Formula & System & Theory & Result \\
\hline
gaseous Mo(CH2CHCH2)3I & - & ωB97X-D3(BJ) & dipole moment 4.50 D \\
gaseous B(OCH3)3 & - & ωB97X-D3(BJ) & dipole moment 0.00 D \\
gaseous Fe(C20H28) (C20H28 has SMILES CC(C)(C)C([c-]1cccc1)C([c-]1cccc1)C(C)(C)C) & from the crystal with space group C2, 3 formula units per primitive cell, an ordered model of a disordered crystal & rev-vdW-DF2 & dipole moment 0.64 D; ⟨Fe–C⟩ 2.020 Å \\
gaseous Li2(hmds)2(C5H10O)2 (C5H10O has SMILES C1CCOCC1) & from the crystal with space group P21/c, 4 formula units per primitive cell & rev-vdW-DF2 & dipole moment 0.01 D; ⟨Li–O⟩ 1.931 Å; mean Li–Li distance across the bridging ligands 2.409 Å; ⟨Li–N⟩ 2.014 Å \\